First-principles data

According to DFT-PBEsol, MoRu2Ni (#187) (at 3 GPa) has a phonon-limited resistivity at 300 K of 23.4 μΩ cm.